First-principles data

Within RPBE, Ga2AlSbAs2(100) surface (Imm2) (thickness t = 6.2 Å) (remark: doubtful) is found to have a work function of 4.6 eV.
Within DFT (PBEsol), PbVO3 (P4mm) is found to have a largest spin moment on one atom of 0.889 μB.
An atomically thin sheet of SnSiTe was studied in DFT (r2SCAN), where its density of states within about 0.4 eV of the Fermi level equals 0.395 states/eV per atom.
MgCd4HgS6 (Cm) was studied in DFT (r2SCAN), where its formation energy equals -0.8 eV/atom.